1. KRhSe2 in #160, -1.5% biaxial strain in the (0001) plane: rev-vdW-DF2 (remark: without LO-TO splitting) maximum zone-center phonon frequency (no LO-TO splitting) 237 cm^-1
2. ordered MgGa1.5Al0.5O4 in #160, -0.75% biaxial strain in the (0001) plane: r²SCAN total energy per atom referenced to zero strain 1.472 meV/atom, avg. in-plane stress (+ = tension) -3.165 GPa
3. Au2SbAsS4 in #1, -3% biaxial strain in the (010) plane, other dimensions held: GGA-PBEsol lowest q = 0 optical phonon frequency ν_opt (minus sign if imaginary) 39.35 cm^-1
4. TaNbMoMn in Imm2: r²SCAN+rVV10 D(E) averaged from about 0.4 eV below to about 0.4 eV above EF 0.642 states/eV per atom